Simulation summary

MACE-MPA-0 (machine-learned potential) predicts that zinc metasilicate (No. 167) has an elastic stiffness coefficient c44 of 24.59 GPa, a ν (Hill average) of 0.345, a v_L (polycrystal) of 6.089 km s⁻¹, a polycrystalline transverse sound velocity of 2.959 km s⁻¹ and a Debye temperature derived from elastic moduli of 442.1 K.

SevenNet-0 (machine-learned potential) predicts that the Mg-In-Al compound Mg9InAl2 (No. 123) has an elastic stiffness coefficient c44 of 7.34 GPa, a ν (Hill average) of 0.401, a v_L (polycrystal) of 4.605 km s⁻¹, a polycrystalline transverse sound velocity of 1.870 km s⁻¹ and a Debye temperature derived from elastic moduli of 226.5 K.